an O vacancy with added 2 H near the interface of amorphous Al2O3 on SnO(001), 2.7 Å into the SnO from interface 1 by HISS (remark: one site in one model; includes a wider rearrangement of the stack; the passivant doesn't stay bonded at the defect; not checked against measurements) => total detachment energy of 2 H to free atoms at unchanged charge state +1 4.40 eV